Simulation summary

| Crystal | Symmetry | System | Method | Remark | Result |
|---|---|---|---|---|---|
| VS$_{2}$H | R3m, #160 | - | rVV10 | - | hole mass (harmonic mean over directions) 2.955 m_e |
| BeHg$_{4}$Se$_{3}$S$_{2}$ | Imm2, #44 | at 1 GPa | GGA-PBEsol | - | volume 24.4 Å³/atom |
| ordered MgSe$_{0.5}$S$_{0.25}$Te$_{0.25}$ | I-42m, #121 | - | PET-OMat-S (machine-learned potential) | - | lowest optical phonon at the zone centre (negative if imaginary) 70.14 cm⁻¹ |
| LaScAl$_{2}$O$_{6}$ | Imm2, #44 | +1.6% biaxial strain in the (001) plane, other dimensions held | vdW-DF | - | mean electron mass 1.79 m_e |
| BeSe | P-3m1 | on the lattice of BeS | HSE06+D3 | - | mean electron mass 0.46 m_e |
| YSc$_{2}$BN$_{4}$ | Pmmm, #47 | - | r²SCAN | without LO-TO splitting | top optical phonon 740 cm-1 |
| Ti$_{4}$Mn$_{3}$Rh | P4/mmm, #123 | -4.5% uniaxial strain along [110] | r²SCAN | doubtful: the average over energy may be far from the value at the Fermi level itself, and can even change the other way | density of states within about 0.2 eV of the Fermi level 0.796 states/eV per atom |
| ZnSbP | R3m | - | GGA-PBEsol | - | lowest optical phonon at the zone centre (negative if imaginary) 73.93 cm⁻¹ |